* isolated neutral Ca–La atom pair, lowest-energy state found, zero impact parameter, as a function of c.m. collision energy: scalar-relativistic Hartree-Fock (remark: not checked against measurements) distance of closest approach (at 1000 eV) 0.610 Å, distance of closest approach (at 3000 eV) 0.4234 Å
* PdY (Cmcm, No. 63): r2SCAN lattice constant a 3.7325 Å, lattice constant b 10.4854 Å, lattice constant c 4.5607 Å
* Ge(NH$_{2}$)⁻ + F dissociation channel of electron attachment to an isolated GeF(NH$_{2}$) molecule: ωB97M-V//ωB97X-D3(BJ) (remark: not checked against measurements) thermochemical threshold energy at 0 K 5.36 eV
* clean Cu(111) surface, reaction C3H7Cl2Si* + H2O → C3H8Cl2Si + OH* at a full inhibitor layer of trichloro(propyl)silane (bound by Si(nPr)Cl3 → SiC3H7Cl2* + Cl*; 2.0 per nm²), A = 1.48 nm², P = 10 Pa: transition-state theory on optB88-vdW//r2SCAN+rVV10 (remark: r2SCAN+rVV10 missed its lab check on layers' densities and losses; includes a rearrangement of the surface) log10 of the net rate per site in s⁻¹, ignoring competing reactions (150 °C) -8.3, log10 of the net rate per site in s⁻¹, ignoring competing reactions (250 °C) -6.5, log10 of the net rate per site in s⁻¹, ignoring competing reactions (350 °C) -5.3, log10 of the net rate per site in s⁻¹, ignoring competing reactions (450 °C) -4.4
* gaseous RhO(OH), name: hydroxooxorhodium: B2GP-PLYP-D3(BJ)//ωB97X-D3(BJ) (remark: not checked against measurements; spin-contaminated) vertical ionization energy 9.98 eV, adiabatic ionization energy 9.62 eV, vertical electron affinity 1.95 eV, anion vertical detachment energy 3.22 eV
* the gas-phase dissociative electron attachment e⁻ + GeMe3(OPh) → GeMe2(OPh) + CH3⁻: r2SCAN-D4//ωB97X-D3(BJ) (remark: not checked against measurements) thermochemical threshold energy at 0 K 3.24 eV
* the product complex of the gas-phase reaction RuCp2 + SiCl(OSiH3)3 → RuCpCl + Si(OSiH3)3(cyclo[CHCHCHCHCH]), singlet; second reactant: a molecular model of a chloride; surface modeled: silica: ωB97X-D3(BJ) Si-C distance (bond that the reaction forms) 1.87 Å, Si-C Mayer bond order (bond that the reaction forms) 0.99
* (2×1)-reconstructed Si(100) surface with each dimer atom capped by one Cl, surface Si atom (bonded to Cl and Si, and to 2 F of the adsorbate; level with the adsorbate-free surface's top heavy atom) beside reacted NF3 (split into N (on Si) and 3 × F (on Si)), 0.85 nm⁻² coverage: r2SCAN+rVV10 (remark: other products may be lower) bond length Si-Cl 2.02 Å, bond length Si-Si 2.36 Å, bond length Si-F (to the adsorbate) 1.58 Å